Within r2SCAN+rVV10, Au(111) bonded to La₂SiO₅(100) (X1 oxyorthosilicate type) is found to have a spacing of 2.61 Å.
Within r2SCAN+rVV10, Hf(0001) bonded to SrHfO₃(001) (orthorhombic perovskite type) is found to have a spacing of 1.33 Å.
Within r2SCAN+rVV10, Ir(111) bonded to Nb₂O₅(100) (B-type pentoxide type) is found to have a spacing of 2.03 Å.
CuZn(110) on HfO2(−111) (baddeleyite structure) was studied in r2SCAN+rVV10, where its spacing equals 1.74 Å.
Pb(001) bonded to LaAlO₃(11−20) (rhombohedral perovskite type) was studied in r2SCAN+rVV10, where its spacing equals 2.43 Å.
CuZn(110) bonded to MgTiO₃(10−14) (ilmenite type) was studied in r2SCAN+rVV10, where its spacing equals 1.57 Å.
Rh(111) bonded to ZrO₂(001) (baddeleyite structure) was studied in r2SCAN+rVV10, where its spacing equals 1.83 Å.
In(101) bonded to Y₂Si₂O₇(110) (thortveitite type) was studied in r2SCAN+rVV10, where its spacing equals 2.56 Å.
W(110) on AlF3(11−20) (rhombohedral trifluoride structure) was studied in r2SCAN+rVV10, where its spacing equals 2.04 Å.
Within r2SCAN+rVV10, AgMg(110) bonded to LaScO₃(001) (orthorhombic perovskite type) is found to have a spacing of 1.99 Å.
CuAu(101) bonded to Pb-terminated PbTiO₃(100) (tetragonal perovskite type) was studied in r2SCAN+rVV10, where its spacing equals 2.58 Å.
Within r2SCAN+rVV10, Cu(001) bonded to Al₂O₃(11−20) (corundum structure) is found to have a spacing of 1.72 Å.